compound, case, theory, remark, ¹³⁹La isotropic hyperfine coupling constant [MHz], anisotropic ¹³⁹La hyperfine coupling constant b (A∥ = a + 2b) [MHz]
hexagonal lanthanum oxide, "Sc_La center, charge +1, spin 1/2, about Cs symmetry, nucleus: La with 7 O at 2.34 to 2.80 Å, 2.8 Å from the atom with the most spin, mean of 2 alike", DD-PBE0 on HSE06 geometries, the isotropic part lacks core polarization, -12.0, -0.85